formula  case  method  remark  result
the reaction CHCHCHCHCCH2C* + O* → CHCCHCHCCH2C* + OH* on Ir(100)  -  rev-vdW-DF2  not checked against measurements  reaction energy (each species adsorbed separately) -0.70 eV
(2×1) Si<sub>0.5</sub>Ge<sub>0.5</sub>(100) with one hydrogen atom chemisorbed on each atom of the surface dimers  etch step (*Si)2(*SiH)GeH → the surface without it + GeH2(g) (GeH2 leaving, with its neighbour's H), at the Ge that starts bonded to H at 1.54, Si at 2.40, Si at 2.41 and Si at 2.44 Å, whose 2.41 Å bond breaks, whose 2.40 Å bond breaks, whose 2.44 Å bond breaks, 1.22 nm² cell  r²SCAN+rVV10  not checked against measurements; one random arrangement of the alloy  reaction energy (to the separated products, at the best site found) 6.40 eV
decomposition of chemisorbed or physisorbed SiCl<sub>3</sub>F to surface-bound SiCl<sub>3</sub> and F on Si/Ti-terminated Ti<sub>5</sub>Si<sub>3</sub>(0001)  -  rev-vdW-DF2  not checked against measurements; the program warned about an electronic state  reaction energy (each species adsorbed separately) -1.72 eV
amorphous ZnSnO3  reaction Sn-O + H2 → Sn-H + H-O of one molecule with one Sn-O bond, mean over 3 typical bonds  r²SCAN+rVV10  this method missed its lab check on reaction energies; a learned potential made the glass; the search is unsure in glasses with a metal; reducing the cations instead may be far more favourable; many such bonds gave no path; at some sites the attacked bond doesn't fully break  reaction energy (from the free gas and the empty glass, negative if favourable) 1.29 eV
reaction HfHCpN* → HfHN* + (Cp)* on Hf/N-terminated HfN(100)  -  RPBE//rev-vdW-DF2  this method puts whole depositions too far uphill  reaction energy (each species adsorbed separately) 1.16 eV
reaction Zr(MeCp)2* → Zr(MeCp)* + (MeCp)* on Al-terminated D023-ZrAl3(110)  -  optB88-vdW//rev-vdW-DF2  this method puts whole depositions too far uphill  reaction energy (each species adsorbed separately) -0.45 eV
hydroxylated m-HfO<sub>2</sub>(-111) (2.3 terminal OH nm⁻², 2.3 bridging OH nm⁻²)  reaction O-H* + O-Hf(OtBu)3* → (O)2Hf(OtBu)2* + tBuOH (later ligand exchange; following O-H* + Hf(OtBu)4 → O-Hf(OtBu)3* + tBuOH; the grafted Hf is bonded to two O of the surface), periodic surface cell, 1.31 nm²  r²SCAN+rVV10  not checked against measurements  reaction energy (to the separated products, at the best site found) 1.92 eV
CH<sub>3</sub> loss from Si(CH<sub>3</sub>)<sub>3</sub>(OC(CH<sub>3</sub>)(CHC(CH<sub>3</sub>)(O)))* to give Si(CH<sub>3</sub>)<sub>2</sub>(OC(CH<sub>3</sub>)(CHC(CH<sub>3</sub>)(O)))* and CH<sub>3</sub>* on Co(0001)  -  r²SCAN+rVV10//rev-vdW-DF2  not checked against measurements; its magnetic state may differ from rev-vdW-DF2's  reaction energy (each species adsorbed separately) -0.25 eV
reaction cyclo[C(CHC)CCHCHCH]* → cyclo[CCCHCHCH]* + CHC* on Al-terminated Ni2Al3(10-11)  -  optB88-vdW//rev-vdW-DF2  not checked against measurements  reaction energy (each species adsorbed separately) 0.09 eV
reaction RuF* → Ru* + F* on Ru/Si-terminated CsCl-type RuSi(110) precovered with 14.4 Ru per nm²  cell cross-section 0.97 nm^2  optB88-vdW//rev-vdW-DF2  this method puts whole depositions too far uphill; the surface itself rearranges; the program warned about an electronic state  reaction energy (each species adsorbed separately) -0.07 eV
decomposition of adsorbed SiH<sub>3</sub>CH<sub>3</sub> to adsorbed CH<sub>3</sub> and adsorbed SiH<sub>3</sub> on Co/Si-terminated CoSi<sub>2</sub>(110)  -  rev-vdW-DF2  not checked against measurements  reaction energy (each species adsorbed separately) -0.80 eV
bare monoclinic ZrO2(001)  etch step *OH + *OH → *O + H2O(g) (H2O forming from OH and a neighbouring OH; once the site has reacted with 2 HBr), 1.07 nm² cell  rev-vdW-DF2//r²SCAN+rVV10  not checked against measurements; the initial surface may have a lower form; the product is barely a minimum; the surface is metastable, as it has a lower form  reaction energy (to the adsorbed products, before desorption) 0.09 eV
the reaction Si(CH3)(N(CH3)2)* → SiN(CH3)2* + CH3* on W(110)  -  r²SCAN+rVV10//rev-vdW-DF2  not checked against measurements  reaction energy (each species adsorbed separately) -0.34 eV
reaction H2O* + O* → 2 OH* on Ni-terminated δ-Ni2Si(100) (axes b < a < c) precovered with 15.3 Si per nm²  cell cross-section 1.05 nm^2  RPBE//rev-vdW-DF2  not checked against measurements  reaction energy (each species adsorbed separately) -0.40 eV
reaction Al(N(CH<sub>3</sub>)<sub>2</sub>)3* + CuI* → Al(N(CH<sub>3</sub>)<sub>2</sub>)3I* + Cu* on Al/Cu-terminated θ-CuAl<sub>2</sub>(101)  -  rev-vdW-DF2  this method puts whole depositions too far uphill  reaction energy (each species adsorbed separately) 0.28 eV
amorphous SiO<sub>2</sub> (OH/Si = 1/6, modeled as Si<sub>36</sub>O<sub>75</sub>H<sub>6</sub>)  reaction Si-OH + CH3OH → Si-OCH3 + H2O of one molecule with one Si-OH bond, for cleavage of one typical Si–O bond of length 1.61 Å, Si center bound to 4 O, departing O bound to 1 H and 1 Si, Si–O–H angle 127°  r²SCAN on r²SCAN+rVV10 geometries  the same calculation in r2SCAN+rVV10 missed its lab check on reaction energies; the glass is a bond-switching model  reaction energy (from the free gas and the empty glass, with the by-product removed to the gas, negative if favourable) 0.34 eV